adsorbed Co(CH2CHCH2)(CO)2 on Si-terminated CoSi2(111) by rev-vdW-DF2 (remark: some starts fell apart, so it may be short-lived) → nearest-neighbour Co_ads–Si_surf distance 2.21 Å, shortest Co_ads–Co_surf distance 2.61 Å, nearest-neighbour C_ads–Si_surf distance 1.93 Å, nearest-neighbour C_ads–Co_surf distance 1.86 Å, nearest-neighbour O_ads–Si_surf distance 1.88 Å, longest Co–C bond in the adsorbed species 2.19 Å
Co(tmeda)Cl adsorbed on Co/Si-terminated CoSi(100), tmeda: tetramethylethylenediamine by rev-vdW-DF2 → nearest-neighbour Co_ads–Si_surf distance 2.16 Å, shortest Co_ads–Co_surf distance 2.49 Å, nearest-neighbour N_ads–Co_surf distance 2.22 Å, nearest-neighbour Cl_ads–Co_surf distance 2.24 Å, longest C–N bond in the adsorbed species 1.49 Å, C-C bond length of the adsorbed species 1.53 Å